{"compound": "Y,P co-doped antipolar orthorhombic Pbca Hf0.5Zr0.5O2 with 9.38% Y and 9.38% P on the cation sites", "system": "stress-free, one quasi-random Hf13Zr13Y3P3O64 cell", "method": "HSE06 on r2SCAN+rVV10 geometries", "remark": "not checked against measurements; a more distorted form of the stress-free monoclinic phase is lower", "relative energy with respect to the monoclinic phase [meV per formula unit]": 53.5}
{"compound": "amorphous mixed oxide of indium, gallium and zinc in the atomic proportions 1:3:2", "system": "Ga atom (bonded to 4 O at 1.82 to 1.90 Å) (the higher in coupling of 2 such), defect-free, quenched sample 1", "method": "r2SCAN", "remark": "such values missed their lab check; a learned potential made the glass", "⁷¹Ga NMR quadrupolar coupling parameter C_Q [MHz]": 26.8, "η (EFG)": 0.15}
{"compound": "baddeleyite-type HfO2", "system": "P_O defect, threefold O site, charge +5, P relaxed off the site, like an interstitial beside a vacancy, no free-carrier scattering, 1e20 defects/cm³, averaged over directions", "method": "HSE06 (partly with r2SCAN force constants) + T-matrix and Boltzmann transport", "remark": "the same calculation in r2SCAN missed its lab check on dopants that give free carriers; the defect's scattering is probably a little low; the host's anharmonic force constants fit less well than usual", "phonon thermal conductivity at 200 K [W/(m·K)]": 12.1, "phonon thermal conductivity at 400 K [W/(m·K)]": 7.11, "phonon thermal conductivity at 600 K [W/(m·K)]": 5.24}
{"compound": "BBB adsorbed on the Rh (111) facet", "method": "rev-vdW-DF2", "d_min(B–Rh), adsorbate B to surface Rh [angstrom]": 1.96, "d_B–B of the adsorbed species [angstrom]": 1.69}
{"compound": "H elimination from adsorbed cyclo[CH(SiH)CHCHCHCH] to adsorbed cyclo[CH(Si)CHCHCHCH] plus adsorbed H on the Si-terminated CoSi2(111) surface", "method": "harmonic transition-state theory on r2SCAN+rVV10//rev-vdW-DF2", "remark": "the same calculation in rev-vdW-DF2 missed its lab check on barriers", "log10 of the rate constant of the forward reaction in s⁻¹ at 200 °C": 3.4, "log10 of the rate constant of the forward reaction in s⁻¹ at 300 °C": 5.1, "log10 of the rate constant of the forward reaction in s⁻¹ at 400 °C": 6.2, "log10 k_b (s⁻¹ per site, unit coverages) at 300 °C": 1.6}
{"compound": "polar o-Hf0.5Zr0.5O2 co-doped on the cation sublattice with Al (6.25%) and Ta (6.25%)", "system": "stress-free, one quasi-random Hf14Zr14Al2Ta2O64 cell, uniform polarization reversal with the polar and spacer layers swapping roles", "method": "HSE06 on r2SCAN+rVV10 geometries", "remark": "not checked against measurements; may be too low, as this method's own top may lie elsewhere; another path to the same state is lower", "ΔE_sw (switching barrier) [meV per formula unit]": 16.4}
{"compound": "H/Si(110) (H-capped everywhere but the reacting site)", "system": "band of the antisymmetric Si-H stretch of SiH3 bonded to Ge (one mode per cell) at the reacting site after the step SiH4(g) → SiH3* + H* (at two bonded surface atoms (bare Ge and bare Ge)), 1.3 nm² cell", "method": "rev-vdW-DF2", "remark": "the product may have lower forms", "average length of the bonds undergoing the stretching vibration [angstrom]": 1.492}
{"compound": "amorphous In-Ga-Zn oxide (In:Ga:Zn = 5:1:3)", "system": "O atom (bonded to 2 In and 1 Zn; 3.30 Å from the defect) at interstitial H (charge +1; as a hydroxyl; nearest metals In at 2.6 Å, Zn at 2.6 Å, In at 2.6 Å, In at 2.6 Å and In at 2.7 Å)", "method": "r2SCAN", "remark": "such values missed their lab check; a learned potential made the glass", "¹⁷O C_Q [MHz]": 4.08, "η (EFG)": 0.75}
{"compound": "reaction [Zn(C3H4N2)(H2O)5]²⁺ + C3H4N2 ⇌ [Zn(C3H4N2)2(H2O)4]²⁺ + H2O in aqueous solution", "system": "ligand, in any protonation state: pyrazole", "method": "r2SCAN-D4/SMD//B3LYP-D4 with 12 explicit outer waters", "remark": "the same calculation in ωB97M-V/SMD missed its lab check; the method's mean absolute error on like measurements is 1.9 log units", "common logarithm of the equilibrium binding constant at 25 °C": 1.0}
{"compound": "gaseous TaCl3(OAc)", "system": "name: (acetato)trichlorotantalum", "method": "ωB97M-V//ωB97X-D3(BJ)", "remark": "not checked against measurements; a ground state's spin is unsure", "EA_adiab [eV]": 1.58}
{"compound": "LaF3(0001) slab", "system": "reaction La* + F* + Zn(C2H5)2(g) → La(C2H5)* + ZnF(C2H5)(g) at a top La atom (originally bonded to 9 F), 1.33 nm² cell", "method": "rev-vdW-DF2//r2SCAN+rVV10", "remark": "not checked against measurements", "ligand uptake energy (negative = exothermic) [eV]": 1.68}
{"compound": "dissociation step *Mo(CH2CHCH2)3 → *Mo(CH2CHCH2)2 + *CH2CHCH2 on the (110) facet of Mo", "method": "optB88-vdW//rev-vdW-DF2", "remark": "the same calculation in rev-vdW-DF2 missed its lab check", "activation energy from the adsorbed reactant [eV]": 0.08}
{"compound": "cubic Al3Sc", "space_group": "No. 221", "system": "vacancy-mediated migration of copper, on Al's site, paired with a vacancy of Al", "method": "r2SCAN", "Bader charge on Cu at the saddle point [e]": -0.99, "local magnetic moment on Cu in the transition state [μB]": 0.0, "transition-state relaxation volume [Å^3]": -0.9, "minimum Cu-Al distance at the transition state [angstrom]": 2.72, "minimum Cu-Sc distance at the transition state [angstrom]": 2.86}
{"compound": "the reaction ZnCl* + H* → Zn* + HCl* on Ru(0001)", "method": "optB88-vdW//rev-vdW-DF2", "remark": "the same calculation in rev-vdW-DF2 missed its lab check", "activation energy relative to the separately adsorbed reactants [eV]": 1.44}
{"compound": "hexagonal Al5W", "space_group": "No. 182", "system": "averaged over orientations, single crystal with fully diffuse surfaces", "method": "r2SCAN + a Boltzmann size-effect model", "remark": "not checked against measurements; its bulk resistivity comes from a calculation that missed its lab check", "resistivity at 295 K for a film thickness of 5 nm [μΩ-cm]": 32.7, "resistivity at 295 K for a film thickness of 10 nm [μΩ-cm]": 22.6, "resistivity at 295 K for a film thickness of 20 nm [μΩ-cm]": 16.9, "resistivity at 295 K for a film thickness of 50 nm [μΩ-cm]": 13.2}
{"compound": "the aqueous cleavage of the Ge-O bond of Ge(OH)2F-OSiH3 (a cluster model of SiGe's oxide) by OH⁻", "system": "3 further explicit waters, etchant at 1 mol/L, associative path", "method": "r2SCAN-D4/SMD//B3LYP-D4", "remark": "this method missed its lab check", "Gibbs energy of activation at 25 °C taken as the largest increase from the reactants or any preceding minimum [kJ/mol]": 45.2, "log10 k (Eyring, per bond, k in s⁻¹, 25 °C, 1 M etchant)": 4.9}